Task: estimate the B3LYP-D4/C-PCM result for the second transition state in the aqueous cleavage of the Si-C bond of SiF-CH2 at a corner of the cage Si4(CH2)6, whose other corners bear H (a cluster model of SiC) by HF (3 further explicit waters, etchant at 1 mol/L, associative path; at this point: Si-C breaks and 2 H transfers).
Answer: length of the Si–C bond to the leaving group 2.438 Å and abs(ν_imag) 880 cm⁻¹

Task: estimate the transition-state theory on rev-vdW-DF2//r2SCAN+rVV10 result for the etch step SF6(g) → 3 F (each on 1 Si) + SF3 (near the surface, with no covalent bond to it), where the SF3 is held as a cation (SF6 breaking its S-F bond) on CoSi2(111) (Si/Co/Si top trilayer, no adsorbates) (A = 1.10 nm² per surface cell) (remark: not checked against measurements).
Answer: log10(rate/s⁻¹) per free site, from the gas at 1 Torr and 25 °C -0.9, log10(rate/s⁻¹) per free site, from the gas at 1 Torr and 250 °C 1.0, log10(rate/s⁻¹) per free site, from the gas at 1 Torr and 600 °C 2.3, log10 k_ads→TS (s⁻¹) at 25 °C, adsorbed state as reactant 7.2 and log10 k_ads→TS (s⁻¹) at 250 °C, adsorbed state as reactant 9.8

Task: estimate the RPBE on r2SCAN+rVV10 geometries result for free-standing defect-free graphene with one Ag adatom, at 4% biaxial tensile strain (remark: the same calculation in r2SCAN+rVV10 missed its lab check).
Answer: E_bind at the most favourable binding site, free-atom reference, positive when bound -0.27 eV and energy at the penetration transition state, referenced to the free atom 10.38 eV

Task: estimate the r2SCAN result for an O vacancy holding one H in amorphous In-Zn oxide (In:Zn = 1:3) (defect charge +1, H bridging Zn and In at 1.69 and 1.87 Å respectively, H to nearest O 2.66 Å) (remark: a learned potential made the glass; this method's wavenumbers just missed their lab check).
Answer: ω_max of H (harmonic) 1645 cm⁻¹ and Bader charge of H -0.46 e